[r2SCAN+rVV10] tetragonal InAlSe2 [I4/mcm], at 600 kelvin: frequency below which phonons contribute 50% of κ_L = 65 1/cm, frequency below which phonons contribute 90% of κ_L = 185 1/cm